formula & space group & system & method & remark & result & experiment \\
\hline
orthorhombic Mo$_{2}$RuN$_{3}$ & Cmc2$_{1}$, no. 36 & - & PBEsol & - & electronic DOS in a window of about ±0.4 eV centered on the Fermi energy 0.518 states/eV per atom & - \\
monoclinic SiGe & P2$_{1}$/m, no. 11 & -1% equibiaxial strain in (001) & PBE & - & hole conductivity effective mass (directional harmonic mean) 0.143 mₑ; strain energy per atom 2.463 meV per atom; ⟨σ$_{∥}$⟩ (tension positive) -1.789 GPa & - \\
orthorhombic Sn$_{2}$HfTiO$_{6}$ & Amm2, no. 38 & +2.4% axial strain in the [001] direction & revPBE & - & electron effective mass m* 1.03 mₑ & - \\
monoclinic RuIr$_{2}$Co & C2/m, no. 12 & +1.6% equibiaxial strain in (001) & BLYP & - & electronic DOS in a window of about ±0.2 eV centered on the Fermi energy 1.202 states/eV per atom; Fermi-surface average of v$_{F}$ 4.139 10⁵ m/s; spin polarization near E$_{F}$ -9.73 %; largest local magnetic moment (spin contribution) 1.203 μ_B & - \\
BiFeO3 & R3c & spins ferromagnetic & r2SCAN & - & electronic DOS in a window of about ±0.2 eV centered on the Fermi energy 0.240 states/eV per atom; spin polarization near E$_{F}$ -19.07 %; largest local magnetic moment (spin contribution) 4.103 μ_B & BiFeO3 (perovskite, R3c): ordered moment 3.7 μB (for Fe, neutron diffraction) \\
rhombohedral Pb$_{3}$Cd$_{2}$S$_{4}$Se & R3m, no. 160 & - & PBE & - & hole conductivity effective mass (directional harmonic mean) 0.588 mₑ & - \\
rhombohedral InGaAsSb & R3m, no. 160 & - & PBE & - & lowest ω$_{opt}$(Γ) (< 0 if imaginary) 42.34 1/cm & - \\
rhombohedral Ti$_{7}$NbC$_{4}$ & R3m, no. 160 & - & GFN1-xTB (tight binding) & - & volume 12.0 Å3/atom & - \\
rhombohedral GePbC$_{2}$ & R3m, no. 160 & - & RPBE & - & electronic DOS in a window of about ±0.2 eV centered on the Fermi energy 0.327 states/eV per atom; Fermi-surface average of v$_{F}$ 6.352 10⁵ m/s & - \\
trigonal AuCu$_{5}$Sn$_{6}$ & P-3m1, no. 164 & -0.75% axial strain in the [0001] direction & PET-OMat-S (machine-learned potential) & - & volume 20.1 Å3/atom & - \\
Sn$_{3}$SO$_{6}$ & - & sheet, keeping the Pb$_{3}$SO$_{6}$ lattice & LDA & - & electron effective mass m* 0.58 mₑ & - \\
monoclinic PdPtGeSi & Pm, no. 6 & - & PET-OMat-S (machine-learned potential) & - & bulk modulus B$_{0}$ 144 GPa & - \\
monoclinic Sb$_{2}$Se$_{3}$ (diantimony triselenide) & C2/m, no. 12 & - & LDA & - & computed band-gap energy 0.37 eV & Sb2Se3 (Pnma): band gap 1.2 eV (300 K) \\
CdHgZnTe3 & P3m1 & -1.2% biaxial strain in the (0001) plane & Stillinger-Weber (force field) & without LO-TO splitting & highest phonon wavenumber at q = 0 (without LO–TO splitting) 266 1/cm & - \\
trigonal InGa$_{2}$P$_{2}$As & P3m1, no. 156 & at 2 gigapascals & r2SCAN & - & dilatation ΔV/V -2.536 % & - \\
rhombohedral Hf$_{5}$C$_{4}$N & R-3m, no. 166 & - & revTPSS & - & electronic DOS in a window of about ±0.2 eV centered on the Fermi energy 0.149 states/eV per atom & - \\